r2SCAN gives amorphous Fe0.55Co0.21P0.24 (remark: a learned potential made the glass) a harmonic phonon specific heat at 100 K of 0.245 J/g·K, a harmonic phonon specific heat at 150 K of 0.340 J/g·K, a harmonic phonon specific heat at 200 K of 0.393 J/g·K, a harmonic phonon specific heat at 250 K of 0.424 J/g·K, a harmonic phonon specific heat at 300 K of 0.443 J/g·K and a harmonic phonon specific heat at 400 K of 0.463 J/g·K.
r2SCAN gives amorphous Fe62Co28Zr10 (remark: a learned potential made the glass; some cells are partly ordered) a harmonic phonon specific heat at 500 K of 0.403 J/g·K and a harmonic phonon specific heat at 600 K of 0.406 J/g·K.
r2SCAN+rVV10 predicts that amorphous AlBOxNy (Al:B = 52:48, O:N = 51:49) (remark: a learned potential made the glass) has a harmonic phonon specific heat at 500 K of 1.11 J/g·K and a harmonic phonon specific heat at 600 K of 1.20 J/g·K.
r2SCAN+rVV10 gives amorphous Hf51Al49 oxynitride with 34% N (remark: a learned potential made the glass) a harmonic phonon specific heat at 500 K of 0.424 J/g·K and a harmonic phonon specific heat at 600 K of 0.442 J/g·K.
r2SCAN+rVV10 predicts that amorphous Al0.82Zr0.18O1.59 (remark: a learned potential made the glass) has a harmonic phonon specific heat at 500 K of 0.852 J/g·K and a harmonic phonon specific heat at 600 K of 0.895 J/g·K.
r2SCAN+rVV10 gives amorphous Ge0.16Te0.34S0.5 (remark: a learned potential made the glass) a harmonic phonon specific heat at 100 K of 0.218 J/g·K, a harmonic phonon specific heat at 150 K of 0.266 J/g·K, a harmonic phonon specific heat at 200 K of 0.294 J/g·K, a harmonic phonon specific heat at 250 K of 0.311 J/g·K, a harmonic phonon specific heat at 300 K of 0.322 J/g·K and a harmonic phonon specific heat at 400 K of 0.334 J/g·K.
r2SCAN+rVV10 predicts that amorphous Ge0.48Te0.34Se0.18 (remark: a learned potential made the glass) has a harmonic phonon specific heat at 100 K of 0.204 J/g·K, a harmonic phonon specific heat at 150 K of 0.235 J/g·K, a harmonic phonon specific heat at 200 K of 0.249 J/g·K, a harmonic phonon specific heat at 250 K of 0.256 J/g·K, a harmonic phonon specific heat at 300 K of 0.260 J/g·K and a harmonic phonon specific heat at 400 K of 0.264 J/g·K.
r2SCAN+rVV10 predicts that amorphous Ga0.7Ge0.3O1.65 (remark: a learned potential made the glass) has a harmonic phonon specific heat at 100 K of 0.202 J/g·K, a harmonic phonon specific heat at 150 K of 0.304 J/g·K, a harmonic phonon specific heat at 200 K of 0.385 J/g·K, a harmonic phonon specific heat at 250 K of 0.447 J/g·K, a harmonic phonon specific heat at 300 K of 0.495 J/g·K and a harmonic phonon specific heat at 400 K of 0.558 J/g·K.
r2SCAN+rVV10 gives amorphous Al50Nb35Ti15 oxide (remark: a learned potential made the glass) a harmonic phonon specific heat at 500 K of 0.744 J/g·K and a harmonic phonon specific heat at 600 K of 0.777 J/g·K.
r2SCAN+rVV10 predicts that amorphous Nb0.54Hf0.46O2.27 (remark: a learned potential made the glass) has a harmonic phonon specific heat at 100 K of 0.150 J/g·K, a harmonic phonon specific heat at 150 K of 0.224 J/g·K, a harmonic phonon specific heat at 200 K of 0.283 J/g·K, a harmonic phonon specific heat at 250 K of 0.327 J/g·K, a harmonic phonon specific heat at 300 K of 0.360 J/g·K and a harmonic phonon specific heat at 400 K of 0.403 J/g·K.
r2SCAN+rVV10 predicts that amorphous Si0.58Al0.33B0.09O1.79 (remark: a learned potential made the glass) has a harmonic phonon specific heat at 500 K of 1.00 J/g·K and a harmonic phonon specific heat at 600 K of 1.07 J/g·K.
r2SCAN+rVV10 predicts that amorphous B49C24H17N10 at 2.634 g/cm³ (remark: a learned potential made the glass; the glass is under strong stress) has a harmonic phonon specific heat at 500 K of 1.58 J/g·K and a harmonic phonon specific heat at 600 K of 1.77 J/g·K.